First-principles data

Calculations on a neutral O interstitial defect in Pt7Mn in I4/mmm, #139 (32-atom supercell, Mn-rich conditions) with DFT-r2SCAN yield a formation energy of 1.01 eV.
With DFT-r2SCAN, we obtain for AlAsO4 in P21 a shortest distance between two atoms of 1.659 Å.
Calculations on a neutral Mg vacancy in MgAu6 in P4/mmm (28-atom cell) with vdW-DF-cx yield a density of states within about 0.4 eV of the Fermi level of 0.264 states/eV per atom.
Calculations on an Al atom occupying a Hg lattice site (site 3 of 3) in Hg3Cd4MgS8 in P3m1, #156 (1/9 substitution) with DFT-r2SCAN yield a calculated widest gap near the Fermi level of 0.740 eV and a calculated gap between filled and empty levels of 0.000 eV.
With SG4, we obtain for an As atom occupying an O lattice site in B1 cadmium oxide (1/16 substitution) a density of states within about 0.4 eV of the Fermi level of 0.238 states/eV per atom.
Calculations on a (010) slab of NbTiZrN3 in C2/c, #15 (14.0 Å slab) with DFT-PBEsol yield a surface energy of 2.59 J/m².
Calculations on As substituting for N in Ti6CN2 in P42/mnm (1 in 8) with DFT-HSE06 yield a density of states within about 0.4 eV of the Fermi level of 0.377 states/eV per atom.
Calculations on the (010) surface of Hf3P in Cmcm (5.1 Å film) with DFT-HSE06 yield a calculated band gap of 0.00 eV.
With MS2, we obtain for Ru5Mo2W in Fmm2, #42 a density of states within about 0.4 eV of the Fermi level of 0.830 states/eV per atom.
With DFT-r2SCAN, we obtain for a neutral Ta-on-W antisite (next to 8 W) in TaW8 in I4/mmm (27-atom cell) (remark: doubtful) a density of states within about 0.4 eV of the Fermi level of 0.398 states/eV per atom.
With HISS, we obtain for a (101) slab of ZnNdAsO in P4/nmm, #129 (3.6 Å slab) (remark: doubtful: this k-mesh is coarse for a metal) an ionization energy of 4.27 eV.
Calculations on ordered Sr0.5Ca1.5Zn in P4mm, #99 with DFT-PBEsol yield an elastic constant C33 of 35.44 GPa, an elastic constant C44 of 16.21 GPa, a Poisson's ratio (Hill average) of 0.234, a longitudinal speed of sound in a polycrystal of 3.871 km/s, a transverse speed of sound in a polycrystal of 2.283 km/s and an elastic Debye temperature of 241.1 K.
With DFT-r2SCAN, we obtain for a Pt atom occupying a Ni lattice site in NiIr7 in Fm-3m, #225 (1/4 substitution) (remark: doubtful) a substitution energy of 0.55 eV.
With DFT-r2SCAN, we obtain for a neutral Se vacancy in LaPSe in Pnma (24-atom cell) a mean outward shift of the defect site's first shell of neighbours of 0.060 Å and a largest shift of a host atom of 0.224 Å.
Calculations on a Ru atom occupying a Sn lattice site in rutile tin dioxide (1/8 substitution) with BEEF-vdW yield a net spin moment of the cell of 2 μB and a largest spin moment on one atom of 1.444 μB.
Calculations on LaAt3 in Cmcm with r2SCAN+D3(BJ) yield a lattice constant a of 4.498 Å, a lattice constant b of 14.61 Å, a lattice constant c of 10.40 Å, a density of 7.471 g/cm³, a mean distance to the nearest neighbour of 3.342 Å and a mean spacing of the layers of 7.305 Å.
Calculations on a neutral missing Bi atom in Bi2CoTi4 in C2/c, #15 (28-atom supercell, elemental reference states) with DFT-r2SCAN yield a formation energy of 3.03 eV.
Calculations on CuKTe in P63/mmc, #194 with DFT-r2SCAN yield a calculated widest gap near the Fermi level of 1.070 eV and a calculated gap between filled and empty levels of 1.070 eV.
Calculations on LaAu2ZnAl in F222 with DFT-PBEsol yield a density of states within about 0.4 eV of the Fermi level of 0.626 states/eV per atom, a shear modulus (Hill average) of 12.89 GPa, a Young's modulus (Hill average) of 37.11 GPa, a Poisson's ratio (Hill average) of 0.439, a longitudinal speed of sound in a polycrystal of 3.422 km/s and a transverse speed of sound in a polycrystal of 1.128 km/s.
With DFT-HSE06, we obtain for a (100) slab of NiNbAs in Pnma, #62 (6.2 Å slab) a work function of 4.87 eV.
Calculations on a neutral In vacancy in Co3In2O8 in C2/m (26-atom cell) with DFT-r2SCAN yield a density of states within about 0.4 eV of the Fermi level of 0.335 states/eV per atom, a spin polarisation near the Fermi level of -71.78 %, a net spin moment of the cell of 5 μB and a largest spin moment on one atom of 0.620 μB.
Calculations on a Zn atom occupying an Al lattice site in AlTi2 in I4/mmm, #139 (1/9 substitution) with DFT-HSE06 yield a density of states within about 0.4 eV of the Fermi level of 0.448 states/eV per atom.
With DFT-PBEsol, we obtain for a (11-20) film of AlCu2Ba (film thickness ~13 Å, plane indexed on the ordered lattice, Ca replacing the outermost Ba atoms) a work function of 3.92 eV.
Calculations on a (001) slab of AlIr8 in I4/mmm, #139 (3.8 Å slab) with DFT-r2SCAN yield a work function of 5.49 eV.